TmNbO4 [C2/c] by r2SCAN => ΔHf -3.51 eV per atom
Heusler Co₂VSi by r2SCAN with the RPA's correction => mean formation energy of a set of vacancies (RPA-corrected) 0.50 eV
CuAl₇Ti₈N₁₆(312) surface [P1̄] by PBEsol => surface energy γ 1.40 J/m^2
RbSmGeSe4 [P212121] by DD-r2SCANH (remark: 4f levels left out) => DD-r2SCANH minimum direct gap minus fundamental gap 0.06 eV
SrHg₇Zn₂₄Se₃₂ [Cm] by HSEsol => calculated energy gap including spin-orbit interaction 1.56 eV, calculated density 6.05 g/cm^3, energy above the convex hull of competing phases 26 meV atom⁻¹
In₂Te₂Se(021) surface [Cc] by r2SCAN+rVV10 => surface energy γ 0.49 J/m^2
LiTmTe₂ [P3̄m1] by r2SCAN+rVV10 => ΔHf -1.50 eV per atom
NbMoO₄ [Cmmm] by r2SCAN+U+rVV10, without spin-orbit coupling, averaged at 300 K, over all directions => average hole effective mass 1.94 mₑ
Ga₂BiAs(001) surface [I4̄2d] by r2SCAN+rVV10 => surface energy γ 0.79 J/m^2
Ni₃RhGe₄(011) surface [Pm] by r2SCAN => H₂O adsorption energy using the regularized-restored SCAN (r²SCAN) functional -0.39 eV, NH₃ adsorption energy using the regularized-restored SCAN (r²SCAN) functional -0.69 eV, E_ads(H₂O) − E_ads(NH₃) (r2SCAN) 0.306 eV
lutetium(III) chloride [P6₃/mmc] by HSE06 => calculated smallest direct gap 4.77 eV, calculated energy gap including spin-orbit interaction 4.77 eV
Bi₁₀Te₃ [R3̄m], neutral vacancy on the bismuth sublattice, Bi-rich conditions by r2SCAN+rVV10 => ΔEf 0.30 eV